Formula  System  Method  Result
carbon (C)  boron substitutional (BC) in a sheet, 3.12% B  PBE  height difference Δz between the highest and lowest atoms 0.000 angstrom; average nearest-neighbor distance at the 3-coordinate dopant site 1.495 angstrom; ΔA_atom/A_atom 1.054 %
WHfSTe3  neutral tellurium on the sulfur site (TeS) in a sheet, 36-atom cell  PBEsol  height difference Δz between the highest and lowest atoms 4.107 angstrom; average outward displacement of the defect's nearest neighbors 0.002 angstrom; maximum host-atom displacement 0.082 angstrom